Simulation summary

At the r²SCAN+rVV10//rev-vdW-DF2 level, CH2CCHCCH* dissociation to CHCCHCCH* + H* on the IrAl(110) surface exposing both Al and Ir (remark: not checked against measurements) shows a reaction energy (each species adsorbed separately) of -0.15 eV.